Computed values

We ran r2SCAN+U on monoclinic ZnMoO4 and found that its Debye mean of the sound speeds is 2.92 km/s, its highest sound speed in any direction is 7.13 km/s, its lowest sound speed in any direction is 1.31 km/s, its acoustic impedance of a polycrystal is 34.1 MRayl and its least lattice thermal conductivity at 300 K by Cahill's model is 1.08 W/(m K).
When Li2ZnGeO4 [Pc] is calculated with r2SCAN, the Debye mean of the sound speeds is 3.68 km/s, the highest sound speed in any direction is 6.34 km/s, the lowest sound speed in any direction is 3.08 km/s, the acoustic impedance of a polycrystal is 25.1 MRayl and the least lattice thermal conductivity at 300 K by Cahill's model is 1.21 W/(m K).
We ran r2SCAN+U on Mn(IO3)2 [P21] and found that its Debye mean of the sound speeds is 2.11 km/s, its highest sound speed in any direction is 4.37 km/s, its lowest sound speed in any direction is 1.27 km/s, its acoustic impedance of a polycrystal is 16.4 MRayl and its least lattice thermal conductivity at 300 K by Cahill's model is 0.63 W/(m K).
When Co3Be2B [Cmmm] is calculated with r2SCAN (remark: metallic, and in good metals electrons carry most of the heat), the Debye mean of the sound speeds is 5.22 km/s, the highest sound speed in any direction is 8.21 km/s, the lowest sound speed in any direction is 4.63 km/s, the acoustic impedance of a polycrystal is 56.9 MRayl and the least lattice thermal conductivity at 300 K by Cahill's model is 1.69 W/(m K).
When BaMgTe2 [Pnma] is calculated with r2SCAN+rVV10, the Debye mean of the sound speeds is 2.15 km/s, the highest sound speed in any direction is 3.65 km/s, the lowest sound speed in any direction is 1.67 km/s, the acoustic impedance of a polycrystal is 17.1 MRayl and the least lattice thermal conductivity at 300 K by Cahill's model is 0.37 W/(m K).
We ran r2SCAN+U on hübnerite (MnWO4) and found that its Debye mean of the sound speeds is 3.04 km/s, its highest sound speed in any direction is 6.31 km/s, its lowest sound speed in any direction is 1.98 km/s, its acoustic impedance of a polycrystal is 39.1 MRayl and its least lattice thermal conductivity at 300 K by Cahill's model is 1.03 W/(m K).
When Hg2ZnSe3 [Imm2] is calculated with r2SCAN+rVV10, the Debye mean of the sound speeds is 1.68 km/s, the highest sound speed in any direction is 3.54 km/s, the lowest sound speed in any direction is 1.11 km/s, the acoustic impedance of a polycrystal is 24.2 MRayl and the least lattice thermal conductivity at 300 K by Cahill's model is 0.38 W/(m K).
We ran r2SCAN+rVV10 on Ag2CdSiTe3Se [P1] and found that its Debye mean of the sound speeds is 1.70 km/s, its highest sound speed in any direction is 3.53 km/s, its lowest sound speed in any direction is 1.13 km/s, its acoustic impedance of a polycrystal is 18.7 MRayl and its least lattice thermal conductivity at 300 K by Cahill's model is 0.36 W/(m K).
We ran r2SCAN on RhSnS [P21/c] and found that its Debye mean of the sound speeds is 3.46 km/s, its highest sound speed in any direction is 5.89 km/s, its lowest sound speed in any direction is 2.62 km/s, its acoustic impedance of a polycrystal is 40.8 MRayl and its least lattice thermal conductivity at 300 K by Cahill's model is 0.83 W/(m K).
When Sr5Si2N6 [C2/c] is calculated with r2SCAN, the Debye mean of the sound speeds is 3.38 km/s, the highest sound speed in any direction is 6.55 km/s, the lowest sound speed in any direction is 2.36 km/s, the acoustic impedance of a polycrystal is 25.4 MRayl and the least lattice thermal conductivity at 300 K by Cahill's model is 0.90 W/(m K).
We ran r2SCAN on stannite CuZn2GaSe4 [I-42m] and found that its Debye mean of the sound speeds is 2.65 km/s, its highest sound speed in any direction is 4.79 km/s, its lowest sound speed in any direction is 1.89 km/s, its acoustic impedance of a polycrystal is 24.3 MRayl and its least lattice thermal conductivity at 300 K by Cahill's model is 0.61 W/(m K).
When Mg2ZnTe3 [Cc] is calculated with r2SCAN, the Debye mean of the sound speeds is 2.17 km/s, the highest sound speed in any direction is 4.07 km/s, the lowest sound speed in any direction is 1.53 km/s, the acoustic impedance of a polycrystal is 16.4 MRayl and the least lattice thermal conductivity at 300 K by Cahill's model is 0.41 W/(m K).